DFT results

| crystal | system | functional | remark | initial-state part of the Cl 2p3/2 shift (relative to Cl bonded to 3 F in gaseous ClF3) [eV] |
|---|---|---|---|---|
| ZnO(0001) (wurtzite, hydroxylated, 5.6 bridging OH/nm²) | Cl atom (bonded to 2 F, and to O of the surface) of intact adsorbed ClF3, surface coverage 0.92 nm⁻² | r2SCAN ΔSCF on r2SCAN+rVV10 geometries | not checked against measurements; the slab has an unscreened polarization field; partly dissociated, with a bond stretched by over 18%; at best metastable, as a reacted form is lower; a bond of the surface opens | -3.23 |